Simulation summary

| Compound | Symmetry | System | Functional | Remark | Surface energy [J/m²] |
|---|---|---|---|---|---|
| In4Pd | P4/nbm, tetragonal | (101) surface plane, 6.4 Å film | PBEsol | - | 0.72 |
| ordered In0.8Ga0.2As0.6Sb0.4 | Cm, monoclinic | (010) surface plane, 4.4 Å film | PBEsol+D3(BJ) | doubtful: it includes the strain energy of another functional's geometry | 0.66 |
| LuSn2Zn | P4/nmm, tetragonal | (100) surface plane, 8.5 Å film | LDA | doubtful: it includes the strain energy of another functional's geometry | 1.08 |
| AgPt5Zn6 | Cmmm, orthorhombic | (010) surface plane, 12.0 Å film | PET-OMAD-S (machine-learned potential) | - | 1.59 |
| AgHfZr | I4mm, tetragonal | (110) surface plane, 11.3 Å film | rev-vdW-DF2 | doubtful: it includes the strain energy of another functional's geometry | 2.02 |
| In6LaY2 | P6/mmm, hexagonal | (10-10) surface plane, 14.7 Å film | HSE06 | doubtful: it includes the strain energy of another functional's geometry | 0.72 |
| pyrite LiO2 | - | (001) surface plane, 7.2 Å film | MACE-MPA-0 (machine-learned potential) | - | 0.25 |
| ordered Hg0.5Zn0.5S | Pmc21, orthorhombic | (010) surface plane, 13.8 Å film | HSEsol | doubtful: it includes the strain energy of another functional's geometry | 0.28 |
| As3CuGe2 | Imm2, orthorhombic | (010) surface plane, 11.8 Å film | HSE06 | doubtful: it includes the strain energy of another functional's geometry | 0.72 |
| HfNbO8Ti2 | Cmmm, orthorhombic | (100) surface plane, 9.9 Å film | AM05 | doubtful: it includes the strain energy of another functional's geometry | 0.97 |
| YPdBC | P4/nmm | (100) surface, 7.4 Å film | r2SCAN | - | 1.85 |
| Al8CuRh2 | C2/m, monoclinic | (010) surface plane, 6.8 Å film | PBEsol | - | 1.33 |
| Cu2FePt | I-4m2, tetragonal | (100) surface plane, 3.7 Å film | SevenNet-0 (machine-learned potential) | - | 1.59 |
| VWFe2 | P4/mmm | (110) surface, 3.9 Å film | r2SCAN | doubtful: it includes the strain energy of another functional's geometry | 2.74 |
| CoGe2PdSi2 | R3m, rhombohedral | (11-20) surface plane, 5.9 Å film | HSEsol | doubtful: it includes the strain energy of another functional's geometry | 1.41 |
| Sc3RuAg2 | P4/mmm | (110) surface, 4.6 Å film | PBEsol | - | 1.40 |
| Mn3Co3Si2 | R3m | (11-20) surface, 7.9 Å film | r2SCAN | - | 1.91 |
| Cr2ScTe4 | C2/m, monoclinic | (001) surface plane, 6.1 Å film | SevenNet-0 (machine-learned potential) | - | 0.46 |
| Al2SiZr | I4/mmm, tetragonal | (100) surface plane, 5.7 Å film | r2SCAN+rVV10 | doubtful: it includes the strain energy of another functional's geometry | 1.94 |
| Ge2NiY | Cmcm, orthorhombic | (001) surface plane, 6.2 Å film | HSE06 | doubtful: it includes the strain energy of another functional's geometry | 1.24 |
| C2Mg | P42/mnm, tetragonal | (110) surface plane, 11.1 Å film | r2SCAN | - | 0.79 |
| ThIrBi | F-43m | (110) surface, 7.2 Å film | PBEsol | - | 1.17 |
| VWSn | I4/mmm | (110) surface, 8.9 Å film | PBEsol | - | 1.97 |
| Al3Ti2 | P4/m, tetragonal | (110) surface plane, 17.7 Å film | PBEsol | - | 2.39 |
| Fe4Ge2Y | P42/mnm, tetragonal | (100) surface plane, 10.7 Å film | HSE06 | doubtful: it includes the strain energy of another functional's geometry | 1.78 |
| Ag4Ba3La | P4/mmm, tetragonal | (110) surface plane, 11.1 Å film | HSE06 | doubtful: it includes the strain energy of another functional's geometry | 0.46 |
| Co3FePd2 | P-3m1, trigonal | (10-10) surface plane, 6.8 Å film | EAM (force field) | - | 1.81 |
| BaMgAsF | P4/nmm | (100) surface, 6.5 Å film | SevenNet-l3i5+D3(BJ) (machine-learned potential) | - | 0.86 |
| Ir2La5Zn5 | C2/m, monoclinic | (100) surface plane, 11.5 Å film | MS-PBEl | doubtful: it includes the strain energy of another functional's geometry | 0.88 |
| cobaltite (AsCoS) | - | (010) surface plane, 16.5 Å film | PBEsol | - | 1.51 |
| NPV3 | Cmcm, orthorhombic | (110) surface plane, 5.9 Å film | PET-MAD-S 1.6 (machine-learned potential) | - | 2.34 |
| TaCu2Zn3 | P4/mmm | (110) surface, 6.0 Å film | LDA | doubtful: it includes the strain energy of another functional's geometry | 2.40 |